SnPb5Si2 [Amm2] / hybrid DFT (HSE06) / D(E) averaged from about 0.2 eV below to about 0.2 eV above E_F: 0.140 states/eV per atom
MgCd2Zn2S5 [R3m] / hybrid DFT (HSE06) / calculated electronic band gap: 2.72 eV
SrRh₂Sn₂ [I4/mmm] / DFT-PBEsol / D(E) averaged from about 0.2 eV below to about 0.2 eV above E_F: 0.397 states/eV per atom / Hill-averaged shear modulus G_H: 38.55 GPa / polycrystalline Young's modulus (Hill): 100.7 GPa / stiffness matrix element C11: 132.7 GPa / stiffness matrix element C12: 69.11 GPa / stiffness matrix element C13: 62.72 GPa
Sc6InGaN8 [R3m] / DFT-PBEsol / Θ_D (elastic): 731.2 K
Ti₂HfIn [Cmmm] / hybrid DFT (HSE06) / D(E) averaged from about 0.4 eV below to about 0.4 eV above E_F: 0.767 states/eV per atom / maximum zone-centre vibrational frequency of the computational cell: 263.6 1/cm
Y₂IrAuC [P4/mmm] / hybrid DFT (HSE06) (remark: without LO-TO splitting) / ω_max(Γ): 856 1/cm
4H-germanium / SG4 (remark: without LO-TO splitting) / ω_max(Γ): 285 1/cm; vs measured: Ge (diamond type, Fd-3m): highest zone-centre phonon 301 cm⁻¹ (Raman scattering)
TiNb [Pm3̄m] / DFT-PBEsol / atomic volume: 16.7 A^3/atom
ordered MgS₀.₂₅Te₀.₇₅ [R3m] / optPBE-vdW / calculated electronic band gap: 1.82 eV
CuZn₂AlS₄ [I4̄2m] / DFT-PBEsol / ΔH_f: -0.84 eV/atom
LiTiIrSn [F-43m] / AM05 / atomic volume: 15.2 A^3/atom
magnesium boron nitride (Mg₃BN₃) [P4/mmm], Pmmm initial structure / DFT-PBEsol (remark: doubtful) / κ_L along the c axis at 300 K: 10.97 W/m-K